Simulation summary

SiH₂⁻ formation from gaseous SiH₂(PH₃) by electron-induced dipolar dissociation with loss of PH₃⁺ by r2SCAN-D4//ωB97X-D3(BJ) (remark: not checked against measurements) => reaction threshold energy from thermochemistry at 0 K 9.55 eV